Computed values

formula; system; functional; remark; result
gas-phase ligand exchange MoCp2Cl2 + AlH3 → MoHCpCl2 + AlH2Cp; -; PBE0-D3(BJ)//ωB97X-D3(BJ); not checked against measurements; TS enthalpy at 298 K relative to separated reactants (singlet pathway, step 2 of 2) -30.2 kJ mol⁻¹
gas-phase TS for protolytic formation of Mo(NH2)2Cl3 from Mo(NH2)Cl4 and NH3 with release of HCl; on the doublet potential energy surface; ωB97X-D3(BJ); -; "bond-breaking Mo···Cl distance 3.10 angstrom; Mayer bond order of the breaking Mo–Cl bond 0.27; bond-breaking H···N distance 1.59 angstrom; Mayer bond order of the breaking H–N bond 0.15; forming Mo–N bond length 2.01 angstrom; Mayer bond order between the bond-forming Mo and N atoms 0.92"
amorphous In-Ga oxide (In:Ga = 2:1); "O atom (neighbours Ga at 1.88 Å (which has 5 O), In at 2.03 Å (4 O), In at 2.28 Å (6 O), In at 2.31 Å (6 O); 3.87 Å from the defect) at an O vacancy (charge +2; the missing O was bonded to 2 In and 1 Ga; nearest metals Ga at 2.0 Å, In at 2.0 Å, In at 2.5 Å, In at 3.4 Å and In at 3.4 Å), 1 eV broadening, energy scale calibrated to ZnO's measured peak"; LAK with a full core hole on r²SCAN geometries; "not checked against measurements; a learned potential made the glass"; "O K-edge σ_abs at peak 1 of 4 0.76 Mb; O K-edge absorption cross section at the 2nd of 4 peaks 0.68 Mb; absolute height of the 3rd of 4 oxygen K-edge absorption peaks 0.89 Mb; O K-edge XAS peak cross-section (peak 4 of 4) 0.62 Mb"
gaseous triazole; name: 1,2,4-triazole; binary-encounter-Bethe (BEB) theory on G0W0 levels//ωB97X-D3(BJ); not checked against measurements; "electron-impact TICS at 100 eV 9.82 Å²; electron-impact TICS at 200 eV 8.06 Å²; electron-impact TICS at 500 eV 4.85 Å²; electron-impact TICS at 1000 eV 2.97 Å²"
Al(CH3)3 adsorbed on Al/Ni-terminated NiAl(110) precovered with 7.5 CH3 per nm²; 0.94 nm² cell; optB88-vdW//rev-vdW-DF2; "the same calculation in rev-vdW-DF2 missed its lab check on clean surfaces; the layer has a lower arrangement that the search missed; it binds differently on the clean surface"; change in adsorption energy relative to the clean surface (positive = weaker binding) 0.20 eV
HfO2:Ti (Pca2₁, Ti on 12.5% of cation sites); (001) thin film, in-plane biaxial strain +2%, one Hf28Ti4O64 quasirandom supercell, homogeneous ferroelectric switching along the Pbcm path in which O²⁻ penetrates the cation planes; LDA; "the same calculation in r2SCAN+rVV10 missed its lab check; real films switch at far lower fields"; "intrinsic Ec from the steepest slope of the path (forward) 15.4 MV/cm; backward-switching intrinsic Ec, from the steepest gradient of the energy–polarization path 15.5 MV/cm"
breaking of the Si-N bond in a cluster model of SiCN, Si(NH2)3-N(CH3)SiH3, on reaction with H3PO4 in the aqueous phase; plus 3 explicit H2O, etchant conc. 1 M, proceeding associatively; PBE0-D3(BJ)/SMD//B3LYP-D4; "this method missed its lab check; the change with temperature is unreliable; probably overstates the barrier, as another protonated group would leave first; ωB97M-V's Si-N barriers are far below those from measured etch rates"; "log10 of the pseudo-first-order Eyring rate constant per bond in s⁻¹ at 80 °C and 1 mol/L etchant 5.2; log10 of the pseudo-first-order Eyring rate constant per bond in s⁻¹ at 160 °C and 1 mol/L etchant 6.5"
aminated monoclinic HfO2(001), with 3.8 bridging NH2 and 3.8 bridging OH per nm², then modified (added HF: 0.9 per nm²); recoil ejection of Hf(NH3) from the surface, Hf at z_top − 2.72 Å (z_top = highest atom), Hf(NH3) kicked as one unit along the outward normal, bonded to the surface via 5 Hf-O and 1 Hf-F, A = 1.06 nm², T = 0 K; r²SCAN; on a coarse k-mesh that may miss the band edges; calculated initial band gap of the slab (before the kick) 4.37 eV